DFT results

tetragonal SrZn3Si [I4mm] by r²SCAN => ρ_ab (phonon-limited, 300 K) 14.97 μΩ cm, phonon-limited resistivity along the c axis at 300 K 15.44 μΩ cm, total EPC strength λ 0.387, average distance an electron travels between collisions at 300 K 10.12 nm
Rh2CuAl3 [P3m1] by r²SCAN => ρ_ab (phonon-limited, 300 K) 15.84 μΩ cm, phonon-limited resistivity along the c axis at 300 K 59.60 μΩ cm, total EPC strength λ 0.372, average distance an electron travels between collisions at 300 K 6.477 nm